Computed values

compound & space group & case & functional & mean Ti–neighbor distance (12 nearest neighbors) [angstrom] \\
\hline
Zr2Ti2Ag & Cmmm & 1 + 1 superlattice & r²SCAN & 3.031 \\
ordered Hf0.5Ti0.5Ir & Pmma & superlattice with a 2 + 2 repeat & r²SCAN & 2.818 \\